Calculated properties

* in-plane migration of the substitutional W plus Rh-site vacancy pair along the Σ3 (112)[1-10] symmetric tilt boundary of RhAl with the CsCl structure: DFT-PBEsol (remark: not checked against measurements) barrier height for diffusive migration along [1-10] 3.66 eV